First-principles data

Compound, Space group, Method, Remark, Result
Al₂Si₂O₇, P2₁/m, SevenNet-0 (machine-learned potential), -, bulk modulus 107 GPa
MgLa₂GeO₆, R3̄, HSE06, doubtful, hole mass (harmonic mean over directions) 1.571 m_e